First-principles data

r2SCAN predicts that a neutral P-on-As antisite in K$_4$ZnPAs (space group R3m) (28-atom cell) has a calculated largest energy gap near the Fermi level of 1.230 eV and a calculated E$_{gap}$ (HOMO-LUMO) of 1.230 eV.
PBE predicts that the L12 TiPd$_3$(111) surface (space group Pm-3m) (8.9 Å film) (remark: doubtful: it includes the strain energy of another functional's geometry) has a surface energy per unit area of 1.56 J m⁻².
PBEsol+U predicts that the (100) surface of CrSnO4 (space group Cmmm) (6.5 Å film) has an E$_{vac}$ − E$_F$ of 7.28 eV.
PBE predicts that Ru$_3$Cu (space group P-6m2) has a bulk modulus B$_0$ of 248 GPa.
PBEsol gives a neutral Ir-on-Co antisite in IrCoAl2 (space group P4/mmm) (32-atom cell) a density of states within about 0.4 eV of the Fermi energy of 0.299 states/eV per atom, a degree of spin polarisation around E$_F$ of 12.04 %, a total spin magnetic moment of the cell of 1.557 Bohr magnetons and a largest local magnetic moment (spin contribution) of 0.285 Bohr magnetons.
r2SCAN+D3(BJ) gives a neutral interstitial C atom in ZnAg$_3$ (space group P6$_3$/mmc) (24-atom cell) (remark: doubtful) a density of states within about 0.4 eV of the Fermi energy of 0.264 states/eV per atom.
PBE predicts that HfWO5 (space group Pmma) has an a of 7.450 Å, a unit-cell edge length b of 3.853 Å and a unit-cell edge length c of 6.302 Å.
SevenNet-l3i5 (machine-learned potential) predicts that ScInSi2O7 (space group C2) has an energy of mixing ΔE$_{mix}$ (reference states: In$_2$Si$_2$O$_7$ and Sc$_2$Si$_2$O$_7$, both in space group C2/m) of 4.510 meV atom⁻¹.
r2SCAN+SOC predicts that SnSi$_4$C$_3$Ge$_2$ (space group R3m) has a density of states within about 0.2 eV of the Fermi energy of 0.109 states/eV per atom.
PBEsol gives a (11-20) film of GaAlN2 (about 8 Å thick) a CBM depth below vacuum of 3.69 eV.
PET-OMat-S (machine-learned potential) gives Ta2VC3 (space group P-3m1) a volume of 10.5 A^3/atom.
PBEsol predicts that ordered Si$_{0.5}$Sn$_{0.5}$ (space group Fm-3m) has a bulk modulus B$_0$ of 76 GPa.